Q: What does HSE06+D3 give for Be2TeSe (space group R3m)?
A: The formation energy is -0.64 eV atom⁻¹.

Task: estimate the r2SCAN meta-GGA result for orthorhombic Li$_2$MgO$_2$ (space group Ibca).
Answer: computed E$_{gap}$ 4.65 eV

Task: estimate the r2SCAN meta-GGA result for Ra2BaSrRu2O9 (space group P63/mmc).
Answer: mean atomic volume 15.9 Å³/atom

Q: What does r2SCAN meta-GGA give for orthorhombic Rb$_2$TiO$_3$ (space group Cmce)?
A: The ρ is 3.71 g/cc, the E$_{compound}$ − E$_{competing}$ phases is 6 meV per atom and the cohesive energy is 5.07 eV atom⁻¹.

Q: What does r2SCAN+rVV10 give for monoclinic MgRhCuCdSb$_2$ (space group Cc)?
A: The mean atomic volume is 20.1 Å³/atom.

Task: estimate the r2SCAN meta-GGA result for hexagonal SrTa$_4$O$_{11}$ (space group P6$_3$22).
Answer: shear modulus of elasticity 37 GPa and Young's modulus 103 GPa

Task: estimate the an optimally tuned hybrid (PBE-based, with a spin-orbit correction) result for thortveitite-type Y$_2$Si$_2$O$_7$.
Answer: computed energy difference ΔE$_g$ between the smallest direct and fundamental band gaps using the optimally tuned (OT) hybrid 0.00 eV

Q: What does r2SCAN+D4 give for Li3SbTe3 (space group P213)?
A: The computed E$_{gap}$ is 1.51 eV.

Q: What does DFT (PBEsol) give for LiCuAl (space group P3m1)?
A: The mean atomic volume is 13.0 Å³/atom.

Task: estimate the HSE06 hybrid DFT result for Mg3Sn3O6N2 (space group R-3m).
Answer: magnetic moment 0.00 μ_B/atom

Q: What does r2SCAN meta-GGA give for orthorhombic FeNiP$_6$ (space group Pna2$_1$)?
A: The shear modulus of elasticity is 117 GPa and the Young's modulus is 276 GPa.

Task: estimate the HSE06 hybrid DFT result for monoclinic Ca$_2$SiS$_4$ (space group P2$_1$).
Answer: computed smallest direct band-gap energy E$_g$,dir 4.06 eV

Task: estimate the r2SCAN meta-GGA result for rhombohedral Zr$_3$O (space group R32).
Answer: ρ 6.69 g/cc, E$_{compound}$ − E$_{competing}$ phases -12 meV per atom, cohesive energy 6.50 eV atom⁻¹ and total DOS at the Fermi energy 0.37 per eV per atom

Task: estimate the r2SCAN+rVV10 result for Na2La2Th5 (space group P-3m1).
Answer: formation energy 0.03 eV atom⁻¹

Q: What does r2SCAN meta-GGA give for NaLi2Tl3Cu2In2S10 (space group C2)?
A: The magnetic moment is 0.00 μ_B/atom.

Task: estimate the HSE06 hybrid DFT result for monoclinic Li$_2$MgNb$_4$O$_8$ (space group P2/m).
Answer: computed smallest direct band-gap energy E$_g$,dir 2.30 eV and computed fundamental gap including spin–orbit effects 2.26 eV